{"compound": "antiperovskite Ba3SnO", "space_group": "Pm-3m", "method": "MACE-MPA-0 (machine-learned potential)", "formation energy [eV/atom]": -1.45}